Crystal, Case, Method, Remark, Result
O vacancy in amorphous In–Ga–Zn–O with a cation ratio In:Ga:Zn of 2:1:2, 161-atom model no. 1, DD-PBE0, a learned potential made the glass; not checked against measurements, "transition level below conduction band (+2/0, between each charge's most stable site) -0.13 eV"
aqueous cleavage of the Si-N bond of Si(NH2)2(OH)-NHSiH3 (a cluster model of silicon nitride) by HO2⁻ (keeping its O-O bond), "microsolvated by 3 extra waters, 1 mol/L etchant, associative route", r2SCAN-D4/SMD//B3LYP-D4, this method missed its lab check; the change with temperature is unreliable; ωB97M-V's Si-N barriers are far below those from measured etch rates, "log10 of the Eyring rate per bond in s⁻¹ (80 °C, 1 mol/L of etchant) 6.1"